* YRuGa5 (P4/mmm): MACE-MPA-0 (machine-learned potential) G<sub>H</sub> 49.22 GPa, Young's modulus (Voigt–Reuss–Hill average) 123.0 GPa, c<sub>11</sub> 153.2 GPa, c<sub>12</sub> 31.46 GPa, c<sub>13</sub> 58.82 GPa, c<sub>33</sub> 132.8 GPa
* CuAuBi3 (P21/m): PET-OMat-S (machine-learned potential) frequency of the lowest Γ-point optical mode (negative values denote imaginary frequencies) 30.17 1/cm
* LiNaAl<sub>2</sub>S<sub>4</sub> (#82): HSE06 hybrid DFT calculated energy gap 4.84 eV
* TiNb<sub>4</sub> (#69): DFT-LDA mean density of states in a window of roughly ±0.4 eV centred on E<sub>F</sub> 1.404 states/eV per atom